DFT results

- zinc blende GaAs in F-43m, no. 216, (O_As + V_As) complex, overall spin moment 1 μB when the defect charge is -1, 0 μB when it is -2, metastable arrangement when it is -1: DD-r²SCAN (remark: one charge is never the lowest (negative U); the same atoms are lower as another defect; one vibration describes it poorly; such barriers missed their lab check, and real ones can be far lower) classical capture barrier from the configuration-coordinate curves (electron capture at charge -1) 0.06 eV, Marcus capture barrier (electron capture at charge -1) 0.02 eV
- monoclinic HfO2 in P21/c, Ti on Hf's site next to interstitial N, net spin 0 μB at charge +1 and 1 μB at charge 0, in a metastable form at charge 0: HSE06 (remark: one charge is never the lowest (negative U); the host also self-traps holes; such barriers missed their lab check, and real ones can be far lower) classical capture barrier from the configuration-coordinate curves (hole capture at charge 0) 2.03 eV, Marcus capture barrier (hole capture at charge 0) 1.82 eV